DFT results

simonite TlHgAs3S6 by r2SCAN meta-GGA → minimum As–S interatomic distance 2.18 Å, minimum Hg–S interatomic distance 2.41 Å, minimum Tl–S interatomic distance 3.11 Å